Q: What does PBEsol+SOC give for the (0001) face of rhombohedral MnIr2Al4 (R-3m) (t_film = 6.7 Å)?
A: The electronic density of states near the Fermi level (within about 0.2 eV) is 0.608 states/eV per atom, the highest spin moment of any atom is 3.061 Bohr magnetons and the largest magnitude of the atomic orbital moment μL is 0.035 Bohr magnetons.

Task: estimate the DFT-LDA result for hexagonal CaYS2 (P63/mmc).
Answer: electronic density of states near the Fermi level (within about 0.2 eV) 0.338 states/eV per atom

Q: What does vdW-DF-cx give for the (111) surface of L12 ZrPt3 (Pm-3m) (9.2 Å film) (remark: doubtful)?
A: The electronic density of states near the Fermi level (within about 0.2 eV) is 0.513 states/eV per atom.

Q: What does HSE06 hybrid DFT give for YRhAl4Ge2 (R-3m)?
A: The electronic density of states near the Fermi level (within about 0.2 eV) is 0.187 states/eV per atom.

Task: estimate the GGA-PBEsol result for the (110) face of monoclinic Ti3GaC (C2/m) (t_film = 8.9 Å).
Answer: electronic density of states near the Fermi level (within about 0.2 eV) 0.794 states/eV per atom

Task: estimate the HISS+SOC result for the (110) face of cubic PtPdCu2 (Fm-3m) (t_film = 10.5 Å).
Answer: electronic density of states near the Fermi level (within about 0.2 eV) 0.528 states/eV per atom

Q: What does optB88-vdW give for a slab cut parallel to the (001) plane of Mg2Pd4Sn3 (t_film ≈ 9 Å, surface ∥ parent {0001}_hex, Si replacing the outermost Sn)?
A: The electronic density of states near the Fermi level (within about 0.2 eV) is 0.430 states/eV per atom.

Q: What does GGA-PBEsol give for tetragonal TaW6 (I4/mmm)?
A: The electronic density of states near the Fermi level (within about 0.2 eV) is 0.349 states/eV per atom, the Voigt–Reuss–Hill shear modulus is 143.1 GPa, the E_Hill is 371.3 GPa, the c11 is 519.3 GPa, the c12 is 196.0 GPa and the c13 is 201.0 GPa.

Q: What does GGA-PBEsol give for the (110) face of cubic WCr3 (Fm-3m) (t_film = 8.2 Å)?
A: The electronic density of states near the Fermi level (within about 0.2 eV) is 1.024 states/eV per atom.

Task: estimate the GGA-PBEsol result for the (010) surface of FeIr3Zn2 (Cmmm) (12.7 Å film).
Answer: electronic density of states near the Fermi level (within about 0.2 eV) 0.788 states/eV per atom, spin polarisation near the Fermi level 13.91 % and highest spin moment of any atom 2.979 Bohr magnetons

Q: What does HSEsol give for a slab cut parallel to the (110) plane of Ba5Mg4Ga (parent-cubic {110} orientation, with a thickness of about 9 Å)?
A: The electronic density of states near the Fermi level (within about 0.2 eV) is 0.843 states/eV per atom.

Task: estimate the r2SCAN meta-GGA result for hexagonal MgScAu2 (P63/mmc).
Answer: electronic density of states near the Fermi level (within about 0.2 eV) 0.613 states/eV per atom

Q: What does GGA-PBEsol give for the (110) face of tetragonal Zr2Cu (I4/mmm) (t_film = 6.8 Å)?
A: The electronic density of states near the Fermi level (within about 0.2 eV) is 1.368 states/eV per atom.

Q: What does r2SCAN meta-GGA give for the (10-11) surface of Mg6Pt2Ag (P-3m1) (10.8 Å film)?
A: The electronic density of states near the Fermi level (within about 0.2 eV) is 0.408 states/eV per atom.

Q: What does GGA-PBEsol give for ZrCrGe (P-62m)?
A: The electronic density of states near the Fermi level (within about 0.2 eV) is 0.449 states/eV per atom, the spin polarisation near the Fermi level is 13.96 %, the Voigt–Reuss–Hill shear modulus is 88.89 GPa, the E_Hill is 222.5 GPa, the c11 is 274.1 GPa and the c12 is 90.20 GPa.

Task: estimate the r2SCAN meta-GGA result for ZrIrGa2 (Cmcm).
Answer: electronic density of states near the Fermi level (within about 0.2 eV) 0.379 states/eV per atom